Relaxed structures from a DFT study of the reaction O-Cu(acac)* + H2 → O-CuH* + Hacac (co-reactant's ligand exchange; following O-H* + Cu(acac)2 → O-Cu(acac)* + Hacac; the grafted Cu is bonded to one O of the surface) on α-cristobalite SiO2(101) with 4.9 single silanols per nm²

They can include metastable forms and reference structures, such as a clean host or a free molecule. Learned potentials proposed many of the starting structures, and made any amorphous part.

A slab (C5CuH22O66Si32, net moment 1 μB), relaxed in r2SCAN+rVV10 with the first 40 atoms held:
126
Lattice="12.8567 0 0 -2.0524 12.6918 0 0 0 25" pbc="T T F"
H 7.08 2.814 6
H 3.353 5.987 6
H -0.375 9.16 6
H 8.755 12.333 6
H 1.73 0.184 6.474
H 10.859 3.357 6.474
H 7.132 6.53 6.474
H 3.405 9.703 6.474
O 5.86 1.102 7.332
O 2.133 4.275 7.332
O 11.262 7.448 7.332
O 7.535 10.621 7.332
Si 6.589 2.542 7.355
Si 2.862 5.715 7.355
Si -0.866 8.888 7.355
Si 8.264 12.061 7.355
Si 2.254 0.295 7.843
O 9.267 0.518 7.774
Si 11.383 3.467 7.843
O 5.539 3.691 7.774
Si 7.656 6.64 7.843
O 1.812 6.864 7.774
Si 3.929 9.813 7.843
O 10.941 10.037 7.774
O 0 2.816 7.898
O 9.129 5.989 7.898
O 5.402 9.162 7.898
O 1.675 12.335 7.898
Si 5.232 0.017 8.345
O 2.383 1.84 8.29
Si 1.505 3.19 8.345
O 11.512 5.013 8.29
Si 10.634 6.363 8.345
O 7.785 8.186 8.29
Si 6.907 9.536 8.345
O 4.058 11.358 8.29
O 7.806 2.577 8.414
O 4.078 5.75 8.414
O 0.351 8.923 8.414
O 9.481 12.096 8.414
Si 9.1 1.717 8.849
Si 10.778 11.241 8.846
O 10.407 2.669 8.865
Si 5.379 4.892 8.852
O 6.68 5.849 8.864
Si 1.65 8.067 8.857
O 2.956 9.017 8.863
O -0.773 12.191 8.866
O 5.285 0.662 9.819
O 1.545 3.799 9.841
O 10.649 6.989 9.834
O 6.936 10.171 9.825
O 8.875 1.122 10.334
O 5.194 4.32 10.349
O 10.556 10.684 10.346
O 1.445 7.529 10.368
O 1.849 11.629 11.216
Si 4.63 0.381 11.26
O 0.085 2.141 11.259
Si 0.901 3.542 11.295
O 9.254 5.307 11.287
Si 10.016 6.735 11.295
O 5.507 8.506 11.276
Si 6.298 9.919 11.279
O 3.591 1.569 11.593
O -0.103 4.759 11.635
O 8.994 7.935 11.65
O 5.277 11.12 11.626
Si 9.411 1.3 11.849
Si 5.689 4.502 11.881
Si 1.952 7.707 11.899
Si 11.097 10.849 11.857
O 10.88 0.646 11.995
O -0.279 10.235 12.003
O 7.163 3.881 12.092
O 3.425 7.072 12.068
O 9.546 2.86 12.237
O 5.792 6.061 12.292
O 2.075 9.256 12.349
O -1.645 12.403 12.323
O 5.792 0.425 12.389
Si 12.394 1.084 12.355
O 2.051 3.52 12.433
Si 8.707 4.236 12.382
O 11.199 6.757 12.399
Si 4.965 7.441 12.377
O 7.478 9.938 12.384
Si 1.25 10.654 12.377
Si 3.394 2.679 12.761
O 4.646 3.701 12.818
Si -0.34 5.893 12.766
Si 8.796 9.084 12.779
O 10.088 10.058 12.846
Si 5.053 12.249 12.766
O 8.402 0.52 12.85
O 0.925 6.895 12.854
O 12.519 1.8 13.808
O 1.373 11.43 13.783
O 8.867 4.843 13.879
O 5.239 8.032 13.871
H 5.01 8.95 14.052
O 3.194 1.921 14.188
H 9.769 4.986 14.191
O -0.674 5.178 14.193
O 4.795 11.523 14.204
H 3.695 1.101 14.261
H -0.337 4.282 14.311
O 8.616 8.448 14.259
H 7.81 7.938 14.396
H 3.863 11.48 14.449
H -0.051 1.214 14.531
Cu -0.16 11.585 14.749
H 10.592 0.12 15.314
H 10.806 7.564 15.31
O -0.461 9.849 15.386
O -1.656 12.384 15.455
C 11.308 9.5 15.951
C 10.225 11.723 15.992
C 11.183 8.035 16.222
C 10.254 10.368 16.276
C 8.999 12.533 16.268
H -0.698 7.608 16.443
H 9.371 9.929 16.715
H 11.32 0.767 16.778
H 8.271 11.981 16.855
H 10.475 7.832 17.022

A slab (C5CuH22O66Si32, net moment 1 μB), relaxed in r2SCAN+rVV10 with the first 40 atoms held:
126
Lattice="12.8567 0 0 -2.0524 12.6918 0 0 0 25" pbc="T T F"
H 7.08 2.814 6
H 3.353 5.987 6
H -0.375 9.16 6
H 8.755 12.333 6
H 1.73 0.184 6.474
H 10.859 3.357 6.474
H 7.132 6.53 6.474
H 3.405 9.703 6.474
O 5.86 1.102 7.332
O 2.133 4.275 7.332
O 11.262 7.448 7.332
O 7.535 10.621 7.332
Si 6.589 2.542 7.355
Si 2.862 5.715 7.355
Si -0.866 8.888 7.355
Si 8.264 12.061 7.355
Si 2.254 0.295 7.843
O 9.267 0.518 7.774
Si 11.383 3.467 7.843
O 5.539 3.691 7.774
Si 7.656 6.64 7.843
O 1.812 6.864 7.774
Si 3.929 9.813 7.843
O 10.941 10.037 7.774
O 0 2.816 7.898
O 9.129 5.989 7.898
O 5.402 9.162 7.898
O 1.675 12.335 7.898
Si 5.232 0.017 8.345
O 2.383 1.84 8.29
Si 1.505 3.19 8.345
O 11.512 5.013 8.29
Si 10.634 6.363 8.345
O 7.785 8.186 8.29
Si 6.907 9.536 8.345
O 4.058 11.358 8.29
O 7.806 2.577 8.414
O 4.078 5.75 8.414
O 0.351 8.923 8.414
O 9.481 12.096 8.414
Si 9.102 1.72 8.846
Si 10.774 11.239 8.845
O 10.41 2.67 8.865
Si 5.379 4.892 8.852
O 6.681 5.849 8.863
Si 1.649 8.067 8.861
O 2.956 9.016 8.862
O -0.774 12.187 8.868
O 5.283 0.628 9.835
O 1.546 3.796 9.842
O 10.691 7.003 9.821
O 6.926 10.163 9.833
O 8.874 1.153 10.339
O 5.202 4.315 10.349
O 10.507 10.675 10.335
O 1.447 7.534 10.374
O 9.258 5.283 11.186
Si 10.023 6.708 11.25
Si 4.639 0.353 11.287
O 0.128 2.106 11.266
Si 0.92 3.52 11.301
O 5.5 8.491 11.267
Si 6.284 9.906 11.289
O 1.816 11.624 11.257
O 3.62 1.563 11.612
O -0.108 4.72 11.646
O 8.979 7.891 11.587
O 5.282 11.112 11.661
Si 11.051 10.807 11.846
Si 9.414 1.333 11.85
Si 5.688 4.513 11.881
Si 1.926 7.713 11.916
O -0.329 10.184 11.944
O 10.877 0.667 11.986
O 7.173 3.915 12.106
O 3.4 7.087 12.107
O 9.56 2.891 12.263
Si 8.722 4.269 12.34
O 5.783 6.076 12.276
O -1.689 12.353 12.337
O 5.794 0.374 12.422
Si 12.399 1.064 12.357
O 2.075 3.518 12.432
O 11.17 6.715 12.389
Si 4.942 7.45 12.386
O 2.02 9.256 12.383
O 7.468 9.893 12.398
Si 1.173 10.643 12.39
Si 8.769 9.004 12.743
O 8.398 0.573 12.845
Si 3.415 2.672 12.778
O 4.66 3.708 12.827
Si -0.357 5.866 12.759
O 0.895 6.877 12.849
O 10.051 9.993 12.834
Si 5.088 12.249 12.804
O 12.532 1.782 13.807
O 8.949 4.998 13.789
O 1.182 11.413 13.799
O 5.093 8.111 13.864
H 9.857 4.956 14.122
H 8.616 7.284 14.149
O 3.22 1.93 14.207
O -0.719 5.163 14.189
H 5.99 8.25 14.188
O 8.478 8.241 14.156
H 3.599 1.044 14.255
H -0.331 4.294 14.348
O 5.003 11.606 14.287
H 4.393 10.874 14.415
H -0.145 1.167 14.541
Cu -0.35 11.482 14.764
H 8.266 12.54 14.985
O -1.883 12.288 15.405
H 11.166 7.378 15.454
O -0.666 9.775 15.469
C 9.961 11.632 15.866
C 11.074 9.43 15.978
C 8.695 12.418 15.986
C 9.984 10.284 16.192
C 10.98 7.982 16.345
H 10.95 0.723 16.377
H 9.075 9.845 16.574
H 7.958 11.913 16.605
H 10.01 7.731 16.766
H -1.085 7.741 17.056

A slab (C5CuH22O66Si32, net moment 1 μB), relaxed in r2SCAN+rVV10 with the first 40 atoms held:
126
Lattice="12.8567 0 0 -2.0524 12.6918 0 0 0 25" pbc="T T F"
H 7.08 2.814 6
H 3.353 5.987 6
H -0.375 9.16 6
H 8.755 12.333 6
H 1.73 0.184 6.474
H 10.859 3.357 6.474
H 7.132 6.53 6.474
H 3.405 9.703 6.474
O 5.86 1.102 7.332
O 2.133 4.275 7.332
O 11.262 7.448 7.332
O 7.535 10.621 7.332
Si 6.589 2.542 7.355
Si 2.862 5.715 7.355
Si -0.866 8.888 7.355
Si 8.264 12.061 7.355
Si 2.254 0.295 7.843
O 9.267 0.518 7.774
Si 11.383 3.467 7.843
O 5.539 3.691 7.774
Si 7.656 6.64 7.843
O 1.812 6.864 7.774
Si 3.929 9.813 7.843
O 10.941 10.037 7.774
O 0 2.816 7.898
O 9.129 5.989 7.898
O 5.402 9.162 7.898
O 1.675 12.335 7.898
Si 5.232 0.017 8.345
O 2.383 1.84 8.29
Si 1.505 3.19 8.345
O 11.512 5.013 8.29
Si 10.634 6.363 8.345
O 7.785 8.186 8.29
Si 6.907 9.536 8.345
O 4.058 11.358 8.29
O 7.806 2.577 8.414
O 4.078 5.75 8.414
O 0.351 8.923 8.414
O 9.481 12.096 8.414
Si 9.102 1.72 8.846
Si 10.775 11.24 8.846
O 10.409 2.67 8.865
Si 5.379 4.892 8.852
O 6.681 5.848 8.863
Si 1.649 8.067 8.861
O 2.956 9.015 8.862
O -0.774 12.188 8.868
O 5.286 0.635 9.832
O 1.545 3.791 9.844
O 10.691 7.002 9.822
O 6.924 10.163 9.833
O 8.874 1.153 10.339
O 5.2 4.315 10.348
O 10.51 10.68 10.339
O 1.446 7.53 10.373
O 9.263 5.277 11.187
O 1.824 11.617 11.234
Si 4.639 0.351 11.28
O 0.128 2.101 11.275
Si 0.92 3.516 11.303
Si 10.024 6.704 11.251
O 5.506 8.486 11.271
Si 6.285 9.905 11.29
O 3.615 1.557 11.609
O -0.106 4.717 11.645
O 8.977 7.884 11.59
O 5.28 11.108 11.664
Si 9.413 1.33 11.851
Si 5.689 4.509 11.88
Si 1.927 7.71 11.914
O -0.322 10.191 11.947
Si 11.054 10.806 11.85
O 10.876 0.664 11.987
O 7.175 3.911 12.101
O 3.401 7.081 12.102
O 9.561 2.887 12.267
Si 8.724 4.266 12.339
O 5.783 6.07 12.279
O 5.791 0.373 12.418
Si 12.395 1.06 12.365
O 2.075 3.513 12.435
O 11.172 6.712 12.392
Si 4.942 7.446 12.386
O 2.024 9.254 12.376
O 7.472 9.896 12.395
Si 1.185 10.645 12.378
O -1.691 12.35 12.353
Si 8.77 9.002 12.742
O 8.395 0.57 12.845
Si 3.416 2.667 12.775
O 4.663 3.699 12.824
Si -0.354 5.862 12.76
O 0.896 6.875 12.849
O 10.057 9.983 12.834
Si 5.084 12.248 12.805
O 12.519 1.781 13.816
O 8.944 4.996 13.789
O 1.215 11.429 13.779
O 5.084 8.104 13.866
H 9.85 4.954 14.128
H 8.592 7.284 14.148
O 3.219 1.923 14.204
O -0.712 5.153 14.188
O 8.473 8.243 14.156
H 5.979 8.261 14.19
H 3.648 1.06 14.265
H -0.337 4.276 14.333
O 4.993 11.611 14.289
H 4.362 10.898 14.423
H -0.139 1.178 14.554
Cu -0.313 11.532 14.743
H 8.348 12.686 15.185
H 11.024 7.429 15.257
O -0.606 9.795 15.387
O -1.831 12.31 15.442
C 11.151 9.431 15.915
C 10.034 11.637 15.926
C 11.06 7.965 16.208
C 10.068 10.276 16.197
C 8.786 12.427 16.155
H 9.175 9.824 16.601
H 11.075 0.671 16.665
H -0.892 7.635 16.719
H 8.047 11.868 16.723
H 10.177 7.717 16.792

A slab (C5CuH22O66Si32, net moment 1 μB), relaxed in r2SCAN+rVV10 with the first 40 atoms held:
126
Lattice="12.8567 0 0 -2.0524 12.6918 0 0 0 25" pbc="T T F"
H 7.08 2.814 6
H 3.353 5.987 6
H -0.375 9.16 6
H 8.755 12.333 6
H 1.73 0.184 6.474
H 10.859 3.357 6.474
H 7.132 6.53 6.474
H 3.405 9.703 6.474
O 5.86 1.102 7.332
O 2.133 4.275 7.332
O 11.262 7.448 7.332
O 7.535 10.621 7.332
Si 6.589 2.542 7.355
Si 2.862 5.715 7.355
Si -0.866 8.888 7.355
Si 8.264 12.061 7.355
Si 2.254 0.294 7.843
O 9.266 0.518 7.774
Si 11.383 3.467 7.843
O 5.539 3.691 7.774
Si 7.656 6.64 7.843
O 1.812 6.864 7.774
Si 3.929 9.813 7.843
O 10.942 10.037 7.774
O 0 2.816 7.898
O 9.129 5.989 7.898
O 5.402 9.162 7.898
O 1.675 12.335 7.898
Si 5.232 0.017 8.345
O 2.383 1.84 8.29
Si 1.505 3.19 8.345
O 11.512 5.013 8.29
Si 10.634 6.363 8.345
O 7.785 8.186 8.29
Si 6.907 9.536 8.345
O 4.058 11.358 8.29
O 7.806 2.577 8.414
O 4.078 5.75 8.414
O 0.351 8.923 8.414
O 9.48 12.096 8.414
Si 9.108 1.719 8.853
O 10.407 2.677 8.865
Si 5.379 4.895 8.853
O 6.681 5.849 8.863
Si 1.65 8.065 8.855
O 2.953 9.019 8.862
Si 10.777 11.237 8.853
O -0.776 12.192 8.864
O 5.212 0.63 9.843
O 1.521 3.846 9.815
O 10.651 7.006 9.824
O 6.959 10.184 9.816
O 10.554 10.661 10.343
O 8.932 1.15 10.358
O 5.208 4.338 10.362
O 1.463 7.486 10.351
O 0.079 2.18 11.241
O 5.432 8.563 11.206
Si 6.252 9.96 11.237
Si 4.569 0.442 11.315
Si 0.842 3.609 11.252
O 9.177 5.37 11.253
Si 9.973 6.782 11.263
O 1.702 11.745 11.382
O 5.256 11.195 11.524
O -0.191 4.81 11.572
O 8.957 7.993 11.589
O 3.61 1.7 11.65
Si 9.406 1.374 11.892
Si 5.663 4.589 11.896
Si 1.919 7.724 11.89
Si 11.056 10.863 11.872
O -0.348 10.212 12.072
O 10.877 0.781 12.165
O 7.122 3.965 12.199
O 5.793 6.162 12.243
O 3.396 7.117 12.151
O -1.669 12.432 12.237
O 9.496 2.944 12.258
O 2.032 9.283 12.257
O 5.776 0.462 12.404
Si 12.437 1.129 12.379
O 1.999 3.665 12.375
Si 8.679 4.326 12.393
O 11.127 6.795 12.398
Si 4.936 7.526 12.355
O 7.386 9.964 12.391
Si 1.168 10.647 12.471
Si -0.404 5.927 12.73
Si 8.72 9.113 12.737
Si 5.04 12.275 12.709
O 8.353 0.59 12.843
Si 3.33 2.837 12.775
O 0.869 6.917 12.828
O 9.983 10.112 12.833
O 4.596 3.848 12.857
O -0.159 1.801 13.842
O 5.184 8.241 13.808
O 8.936 4.99 13.864
O 1.279 11.187 13.96
O -0.754 5.187 14.142
H 6.098 8.199 14.126
H 5.002 10.518 14.1
O 4.787 11.462 14.106
H 0.756 1.763 14.159
O 2.965 2.204 14.218
H 9.86 4.979 14.156
O 8.361 8.381 14.152
H -0.354 4.324 14.295
H 8.753 7.515 14.309
H 3.651 1.658 14.656
H 6.541 2.761 14.791
Cu 2.516 11.568 15.2
O 4.894 0.735 15.369
C 6.162 2.659 15.813
H 5.245 3.248 15.864
C 5.861 1.216 16.065
H 6.9 3.052 16.507
O 3.489 11.067 16.685
C 6.608 0.477 16.977
C 4.35 11.812 17.256
H 7.396 0.987 17.512
H 5.875 10.44 17.772
C 5.196 11.126 18.285
H 4.562 10.524 18.937
H 5.78 11.828 18.873

A slab (C5CuH24O66Si32, net moment 1 μB), relaxed in r2SCAN+rVV10 with the first 40 atoms held:
128
Lattice="12.8567 0 0 -2.0524 12.6918 0 0 0 25" pbc="T T F"
H 7.08 2.814 6
H 3.353 5.987 6
H -0.375 9.16 6
H 8.755 12.333 6
H 1.73 0.184 6.474
H 10.859 3.357 6.474
H 7.132 6.53 6.474
H 3.405 9.703 6.474
O 5.86 1.102 7.332
O 2.133 4.275 7.332
O 11.262 7.448 7.332
O 7.535 10.621 7.332
Si 6.589 2.542 7.355
Si 2.862 5.715 7.355
Si -0.866 8.888 7.355
Si 8.264 12.061 7.355
Si 2.254 0.294 7.843
O 9.266 0.518 7.774
Si 11.383 3.467 7.843
O 5.539 3.691 7.774
Si 7.656 6.64 7.843
O 1.812 6.864 7.774
Si 3.929 9.813 7.843
O 10.942 10.037 7.774
O 0 2.816 7.898
O 9.129 5.989 7.898
O 5.402 9.162 7.898
O 1.675 12.335 7.898
Si 5.232 0.017 8.345
O 2.383 1.84 8.29
Si 1.505 3.19 8.345
O 11.512 5.013 8.29
Si 10.634 6.363 8.345
O 7.785 8.186 8.29
Si 6.907 9.536 8.345
O 4.058 11.358 8.29
O 7.806 2.577 8.414
O 4.078 5.75 8.414
O 0.351 8.923 8.414
O 9.48 12.096 8.414
Si 9.1 1.717 8.85
Si 10.778 11.241 8.847
O 10.407 2.669 8.866
Si 5.379 4.893 8.852
O 6.68 5.849 8.864
Si 1.65 8.067 8.858
O 2.956 9.016 8.863
O -0.773 12.192 8.866
O 5.288 0.664 9.817
O 1.544 3.798 9.842
O 10.648 6.989 9.834
O 6.935 10.172 9.824
O 8.874 1.122 10.335
O 10.557 10.684 10.348
O 5.194 4.322 10.35
O 1.445 7.532 10.37
O 1.845 11.633 11.209
Si 4.628 0.383 11.255
O 0.077 2.147 11.264
Si 0.899 3.545 11.296
O 9.251 5.31 11.289
Si 10.013 6.737 11.295
O 5.504 8.51 11.276
Si 6.295 9.923 11.277
O 3.589 1.574 11.583
O -0.1 4.766 11.635
O 8.993 7.94 11.647
O 5.273 11.123 11.623
Si 9.407 1.301 11.851
Si 5.686 4.505 11.883
Si 1.949 7.714 11.902
Si 11.096 10.852 11.86
O 10.875 0.647 12
O -0.281 10.24 12.01
O 7.159 3.885 12.097
O 3.422 7.078 12.075
O 9.542 2.862 12.236
O 5.788 6.065 12.293
O -1.648 12.407 12.321
O 5.788 0.429 12.386
Si 12.389 1.087 12.358
O 2.048 3.518 12.436
Si 8.705 4.239 12.385
O 11.196 6.759 12.399
Si 4.963 7.446 12.378
O 2.073 9.263 12.35
O 7.475 9.943 12.382
Si 1.249 10.662 12.378
Si 3.393 2.677 12.757
O 4.642 3.704 12.819
Si -0.341 5.899 12.767
Si 8.792 9.088 12.776
O 10.085 10.06 12.846
Si 5.047 12.252 12.764
O 8.396 0.522 12.851
O 0.921 6.904 12.856
O 12.517 1.799 13.813
O 1.38 11.448 13.777
O 8.869 4.844 13.881
O 5.243 8.039 13.871
H 5.007 8.955 14.052
H 3.67 1.056 14.212
O 3.206 1.902 14.178
H 9.771 4.99 14.19
O -0.673 5.18 14.193
O 4.782 11.524 14.2
H -0.339 4.283 14.308
O 8.604 8.448 14.254
H 7.785 7.959 14.391
H 3.848 11.487 14.439
H -0.069 1.205 14.536
Cu -0.144 11.605 14.766
H 10.552 0.016 15.267
H 10.677 7.583 15.358
O -0.429 9.855 15.383
O -1.667 12.376 15.452
C -1.515 9.49 15.937
C 10.22 11.695 15.975
H -0.649 7.563 16.249
C 11.224 8.022 16.198
C 8.972 12.478 16.228
C 10.272 10.341 16.26
H 3.173 0.459 16.57
H 11.265 0.737 16.705
H 9.392 9.885 16.687
H 1.393 12.465 16.675
H 8.261 11.924 16.836
H 10.65 7.823 17.102

A slab (C5CuH24O66Si32, net moment 1 μB), relaxed in r2SCAN+rVV10 with the first 40 atoms held:
128
Lattice="12.8567 0 0 -2.0524 12.6918 0 0 0 25" pbc="T T F"
H 7.08 2.814 6
H 3.353 5.987 6
H -0.375 9.16 6
H 8.755 12.333 6
H 1.73 0.184 6.474
H 10.859 3.357 6.474
H 7.132 6.53 6.474
H 3.405 9.703 6.474
O 5.86 1.102 7.332
O 2.133 4.275 7.332
O 11.262 7.448 7.332
O 7.535 10.621 7.332
Si 6.589 2.542 7.355
Si 2.862 5.715 7.355
Si -0.866 8.888 7.355
Si 8.264 12.061 7.355
Si 2.254 0.294 7.843
O 9.266 0.518 7.774
Si 11.383 3.467 7.843
O 5.539 3.691 7.774
Si 7.656 6.64 7.843
O 1.812 6.864 7.774
Si 3.929 9.813 7.843
O 10.942 10.037 7.774
O 0 2.816 7.898
O 9.129 5.989 7.898
O 5.402 9.162 7.898
O 1.675 12.335 7.898
Si 5.232 0.017 8.345
O 2.383 1.84 8.29
Si 1.505 3.19 8.345
O 11.512 5.013 8.29
Si 10.634 6.363 8.345
O 7.785 8.186 8.29
Si 6.907 9.536 8.345
O 4.058 11.358 8.29
O 7.806 2.577 8.414
O 4.078 5.75 8.414
O 0.351 8.923 8.414
O 9.48 12.096 8.414
Si 9.107 1.719 8.854
O 10.407 2.678 8.865
Si 5.379 4.894 8.853
O 6.681 5.849 8.863
Si 1.65 8.065 8.855
O 2.953 9.019 8.862
Si 10.777 11.237 8.853
O -0.776 12.192 8.864
O 5.215 0.633 9.841
O 1.519 3.845 9.815
O 10.648 7.006 9.824
O 6.96 10.182 9.816
O 10.554 10.66 10.343
O 8.932 1.151 10.359
O 5.208 4.337 10.362
O 1.466 7.486 10.352
O 0.069 2.189 11.243
O 5.427 8.568 11.21
Si 6.249 9.963 11.236
Si 4.565 0.446 11.31
Si 0.839 3.614 11.253
O 9.169 5.373 11.253
Si 9.967 6.784 11.262
O 1.694 11.751 11.369
O 5.255 11.201 11.515
O 3.608 1.706 11.641
O -0.189 4.82 11.571
O 8.953 7.998 11.585
Si 9.4 1.377 11.895
Si 5.657 4.59 11.898
Si 1.915 7.734 11.892
Si 11.053 10.867 11.872
O -0.352 10.219 12.078
O 10.871 0.786 12.171
O 7.116 3.969 12.206
O 5.786 6.164 12.241
O 3.391 7.126 12.165
O 2.029 9.295 12.248
O -1.675 12.437 12.231
O 9.488 2.947 12.258
O 5.769 0.462 12.402
Si 12.432 1.134 12.381
O 1.995 3.665 12.379
Si 8.674 4.331 12.396
O 11.12 6.798 12.398
Si 4.933 7.529 12.36
O 7.381 9.967 12.392
Si 1.166 10.659 12.469
Si -0.407 5.936 12.729
Si 8.716 9.117 12.735
Si 5.034 12.276 12.703
O 8.345 0.592 12.842
Si 3.326 2.834 12.774
O 0.861 6.931 12.829
O 9.978 10.117 12.833
O 4.589 3.85 12.857
O -0.159 1.801 13.845
O 5.194 8.24 13.813
O 8.936 4.996 13.864
O 1.282 11.208 13.953
O -0.757 5.195 14.141
H 6.111 8.196 14.123
O 8.36 8.38 14.149
H 5.019 10.515 14.092
O 4.777 11.452 14.094
H 0.756 1.76 14.16
O 2.963 2.191 14.211
H 9.86 4.985 14.156
H -0.351 4.335 14.299
H 8.75 7.513 14.302
H 3.634 1.614 14.634
H 6.453 2.746 14.749
H 2.103 8.671 15.209
Cu 2.544 11.497 15.202
H 2.83 8.543 15.306
O 4.863 0.683 15.36
C 6.095 2.64 15.778
H 5.168 3.212 15.844
C 5.827 1.192 16.04
H 6.839 3.05 16.457
O 3.551 11.033 16.675
C 6.605 0.477 16.946
C 4.393 11.808 17.233
H 7.385 1.011 17.469
H 5.997 10.522 17.733
C 5.273 11.154 18.255
H 4.675 10.501 18.891
H 5.812 11.879 18.859

A slab (C5CuH24O66Si32, net moment 1 μB), relaxed in r2SCAN+rVV10 with the first 40 atoms held:
128
Lattice="12.8567 0 0 -2.0524 12.6918 0 0 0 25" pbc="T T F"
H 7.08 2.814 6
H 3.353 5.987 6
H -0.375 9.16 6
H 8.755 12.333 6
H 1.73 0.184 6.474
H 10.859 3.357 6.474
H 7.132 6.53 6.474
H 3.405 9.703 6.474
O 5.86 1.102 7.332
O 2.133 4.275 7.332
O 11.262 7.448 7.332
O 7.535 10.621 7.332
Si 6.589 2.542 7.355
Si 2.862 5.715 7.355
Si -0.866 8.888 7.355
Si 8.264 12.061 7.355
Si 2.254 0.294 7.843
O 9.266 0.518 7.774
Si 11.383 3.467 7.843
O 5.539 3.691 7.774
Si 7.656 6.64 7.843
O 1.812 6.864 7.774
Si 3.929 9.813 7.843
O 10.942 10.037 7.774
O 0 2.816 7.898
O 9.129 5.989 7.898
O 5.402 9.162 7.898
O 1.675 12.335 7.898
Si 5.232 0.017 8.345
O 2.383 1.84 8.29
Si 1.505 3.19 8.345
O 11.512 5.013 8.29
Si 10.634 6.363 8.345
O 7.785 8.186 8.29
Si 6.907 9.536 8.345
O 4.058 11.358 8.29
O 7.806 2.577 8.414
O 4.078 5.75 8.414
O 0.351 8.923 8.414
O 9.48 12.096 8.414
Si 9.107 1.719 8.854
O 10.407 2.678 8.864
Si 5.379 4.894 8.853
O 6.681 5.849 8.863
Si 1.65 8.065 8.855
O 2.954 9.02 8.862
Si 10.777 11.237 8.853
O -0.776 12.192 8.864
O 5.215 0.634 9.841
O 1.519 3.846 9.815
O 10.649 7.006 9.824
O 6.959 10.182 9.816
O 10.553 10.661 10.343
O 8.933 1.15 10.358
O 5.207 4.336 10.361
O 1.468 7.485 10.352
O 0.067 2.191 11.243
O 5.424 8.57 11.212
Si 6.247 9.964 11.236
Si 4.564 0.447 11.31
Si 0.838 3.616 11.252
O 9.166 5.376 11.254
Si 9.966 6.786 11.262
O 1.693 11.752 11.368
O 5.254 11.204 11.515
O 3.606 1.707 11.64
O -0.19 4.823 11.57
O 8.953 8.001 11.585
Si 9.4 1.378 11.894
Si 5.656 4.589 11.897
Si 1.915 7.735 11.892
Si 11.052 10.869 11.872
O -0.353 10.221 12.079
O 10.871 0.788 12.174
O 7.115 3.969 12.206
O 5.785 6.164 12.239
O 3.39 7.129 12.169
O 2.028 9.296 12.247
O -1.676 12.439 12.23
O 9.488 2.949 12.255
O 5.766 0.465 12.403
Si 12.432 1.136 12.381
O 1.994 3.668 12.377
Si 8.673 4.331 12.395
O 11.119 6.8 12.399
Si 4.933 7.53 12.362
O 7.379 9.969 12.392
Si 1.165 10.661 12.469
Si -0.408 5.937 12.728
Si 8.715 9.12 12.734
Si 5.032 12.279 12.703
O 8.344 0.594 12.842
Si 3.323 2.835 12.772
O 0.86 6.934 12.829
O 9.977 10.12 12.833
O 4.588 3.849 12.856
O -0.157 1.804 13.844
O 5.199 8.237 13.816
O 8.935 4.995 13.864
O 1.281 11.207 13.953
O -0.756 5.194 14.14
H 6.118 8.194 14.12
O 8.356 8.383 14.148
H 5.032 10.522 14.098
O 4.774 11.455 14.094
H 0.761 1.767 14.155
O 2.956 2.19 14.208
H 9.86 4.984 14.154
H -0.352 4.333 14.295
H 8.752 7.519 14.305
H 3.62 1.604 14.631
H 6.4 2.76 14.773
H 2.096 8.796 15.134
Cu 2.547 11.481 15.206
O 4.845 0.671 15.371
H 2.774 8.597 15.37
C 6.049 2.641 15.802
H 5.114 3.199 15.877
C 5.801 1.187 16.054
H 6.789 3.056 16.481
O 3.552 11.026 16.684
C 6.588 0.479 16.96
C 4.386 11.809 17.247
H 7.358 1.022 17.486
H 5.922 10.451 17.777
C 5.26 11.162 18.277
H 5.862 11.887 18.82
H 4.643 10.592 18.972
